B-Ta<sub>2</sub>O<sub>5</sub>, Pt on the Ta site (PtTa) by HSE06 (remark: spin-orbit coupling matters here, and is left out; less sure for a partly filled d or f shell; a charge may not be stable; the host's gap is unsure) => E(2-/-) - E<sub>VBM</sub> 3.64 eV, E<sub>CBM</sub> - E(2-/-) 1.12 eV, E(3-/2-) - E<sub>VBM</sub> 3.77 eV, E<sub>CBM</sub> - E(3-/2-) 0.99 eV
cation-anion co-doped m-HfO<sub>2</sub> (P21/c), Gd on 6.25% of cation sites, F on 3.12% of anion sites, fully relaxed Hf<sub>30</sub>Gd<sub>2</sub>O<sub>62</sub>F<sub>2</sub> supercell, one special quasi-random structure by r2SCAN => average clamped static dielectric constant 17.5, smallest principal component of the clamped static dielectric tensor 14.8, intermediate principal value of the clamped static dielectric tensor 18.1, maximum principal static dielectric constant, strain-clamped 19.7
N2O adsorbed on α-cristobalite SiO2(101) with 4.9 single silanols per nm², coverage 0.61 per nm², intact by RPBE-D3//r2SCAN+rVV10 (remark: the same calculation in r2SCAN+rVV10 missed its lab check) => adsorption energy (negative if bound) -0.20 eV
gaseous W(OH)2, name: dihydroxotungsten by CCSD(T)//ωB97X-D3(BJ) (remark: not checked against measurements) => vertical electron detachment energy of the anion 1.34 eV
bare Mo(110), C atom (bonded to O and Co, and to 3 Mo of the surface; one of 2 alike) of intact adsorbed CoCp(CO)2, coverage 0.89 per nm² by PBEsol ΔSCF on r2SCAN+rVV10 geometries (remark: its lab check passed, but had no case like this) => C 1s BE (vs. E<sub>F</sub>, one-point calibration to experiment) 284.91 eV
substitutional nitrogen impurity (N_O) in an amorphous oxide of In and Ga in the atomic ratio 3:1, Fermi level at the conduction band edge, reference states ½N<sub>2</sub> and ½O<sub>2</sub>, oxygen site with original nearest neighbors Ga (2.01 Å) and In (2.07, 2.08, 2.28 Å) by DD-PBE0 (remark: a learned potential made the glass; not checked against measurements, and a related check on crystals missed; one site in one model) => E<sub>form</sub>, charge state +1 5.51 eV, E<sub>form</sub>, charge state -1 3.65 eV
amorphous indium gallium zinc oxide with an atomic ratio of In:Ga:Zn = 2:1:1, Zn atom (bonded to 4 O at 1.94 to 2.02 Å), sample 6, generated by quenching, no defect introduced by HSE06 on r2SCAN geometries (remark: such values missed their lab check; a learned potential made the glass) => QCC C_Q for Zn-67 -16.1 MHz
amorphous TiO<sub>2</sub> surface with an OH density of 4.1 nm⁻², reaction O-H* + Hf(NMe2)4 → O-Hf(NMe2)3* + HNMe2 (Hf(NMe2)4 = tetrakis(dimethylamido)hafnium) at a full inhibitor layer of bis(dimethylamino)dimethylsilane (bound by SiMe2(NMe2)2 + H* → SiC4H12N* + C2H7N; 2.0 per nm²), 1.46 nm² supercell, gas pressure 10 Pa by transition-state theory on HSE06-D3(BJ)//r2SCAN+rVV10 (remark: not checked against measurements; from a constrained structure, not a true saddle; one patch of a glass that a learned potential made; the true top may be higher; with estimated vibrations) => log₁₀ of the net reaction rate per surface site (s⁻¹) at 150 °C, side reactions ignored -4.0, log₁₀ of the net reaction rate per surface site (s⁻¹) at 250 °C, side reactions ignored -4.4, log₁₀ of the net reaction rate per surface site (s⁻¹) at 350 °C, side reactions ignored -4.6